First-principles data

1. MgNiTi2O6 [R3, no. 146]: PBE calculated widest gap near the Fermi level 1.581 eV, calculated gap between filled and empty levels 1.581 eV
2. Ta3VO10 [Pm, no. 6]: HSE06 calculated widest gap near the Fermi level 2.857 eV, calculated gap between filled and empty levels 2.857 eV
3. SnSi5C6 [P3m1, no. 156], neutral Sn antisite on the Si site (Sn_Si) (site 4 of 5), 48-atom simulation cell: LDA calculated widest gap near the Fermi level 0.821 eV, calculated gap between filled and empty levels 0.821 eV
4. HfO2 [P42/nmc], neutral Hf interstitial, 24-atom cell: HSE06@PBE calculated widest gap near the Fermi level 3.033 eV, calculated gap between filled and empty levels 1.626 eV; vs measured: HfO2 (phase not stated): band gap 6.0 eV (gate dielectric)